r2SCAN+rVV10 run on FeTaF6 [Fm-3m, No. 225], uniaxially strained by +1% along [001] finished: net magnetic moment μ = 0.38 Bohr magnetons per atom
LDA run on Cs2NiO2 [I4/mmm, No. 139] finished: net magnetic moment μ = 0.40 Bohr magnetons per atom
PBEsol run on TaFeNiAl [F-43m, No. 216] finished: net magnetic moment μ = 0.26 Bohr magnetons per atom
SOGGA run on MgTi2Au3 [P4/mmm] finished: net magnetic moment μ = 0.14 Bohr magnetons per atom
HSE12s run on D019 MoCo3 [P63/mmc] finished: net magnetic moment μ = 2.21 Bohr magnetons per atom
PBEsol+SOC run on CrAs2 [Pnnm] (remark: not the ground state) finished: net magnetic moment μ = 0.67 Bohr magnetons per atom
optB88-vdW run on Co5Ni [P4/mmm, No. 123] finished: net magnetic moment μ = 1.45 Bohr magnetons per atom
PBEsol run on Sc3VN4 [Cmmm, No. 65] finished: net magnetic moment μ = 0.06 Bohr magnetons per atom
LAK run on Co2B [I4/mcm], at 8 GPa finished: net magnetic moment μ = 0.93 Bohr magnetons per atom [expt.: Co2B (Al2Cu type, I4/mcm) at ambient pressure: saturation moment per atom 0.507 μB (bulk magnetic measurements)]
v2-sregTM run on Co5Ge [P2/m, No. 10] finished: net magnetic moment μ = 1.25 Bohr magnetons per atom
r2SCAN run on Ba2CrNbS5O [I4mm] (remark: not the ground state) finished: net magnetic moment μ = 0.30 Bohr magnetons per atom
LDA run on HfMnAu4 [P4/mmm, No. 123], at a pressure of 16 GPa finished: net magnetic moment μ = 0.64 Bohr magnetons per atom
PBEsol run on TiPdIn [Cmcm, No. 63] (remark: doubtful: two programs disagree under PBEsol) finished: net magnetic moment μ = 0.16 Bohr magnetons per atom
HSE06 run on NaTlFe2Se4 [C2, No. 5] finished: net magnetic moment μ = 0.00 Bohr magnetons per atom
LDA run on VSb4 [C2/c, No. 15] finished: net magnetic moment μ = 0.00 Bohr magnetons per atom
r2SCAN run on Ba2SrMn2O8 [R-3m, No. 166] finished: net magnetic moment μ = 0.31 Bohr magnetons per atom
PBEsol run on rhombohedral V2O3, (10-10) biaxial strain, ε = -2.4% finished: net magnetic moment μ = 0.43 Bohr magnetons per atom
r2SCAN+SOC run on VAuAl [P63/mmc, No. 194] (remark: not the ground state) finished: net magnetic moment μ = 0.88 Bohr magnetons per atom
r2SCAN run on GeMoO4 [I41md, No. 109] finished: net magnetic moment μ = 0.33 Bohr magnetons per atom
HLE17 run on Sc2NbVO7 [Cm, No. 8] finished: net magnetic moment μ = 0.18 Bohr magnetons per atom
PBEsol run on La2Rh4CoNiB2 [I4/mmm] finished: net magnetic moment μ = 0.05 Bohr magnetons per atom
r2SCAN run on NbMnRuIr [F-43m, No. 216], (111) biaxial strain, ε = +1% finished: net magnetic moment μ = 1.23 Bohr magnetons per atom
r2SCAN run on RhNiCu [P4mm, No. 99] finished: net magnetic moment μ = 0.53 Bohr magnetons per atom
optB88-vdW+U run on Sr6AlFeO2 [Fm-3m, No. 225], uniaxially strained by -1.5% along [111] finished: net magnetic moment μ = 0.19 Bohr magnetons per atom